compound & symmetry & method & largest atomic moment [μB] & magnetisation [T] & size of the spin polarisation at Fermi level [%] & lead of parallel spins over the best other order [meV per magnetic atom] \\
\hline
MgMnIr & P4/nmm & r²SCAN & 3.78 & 0.00 & 0.00 & -224 \\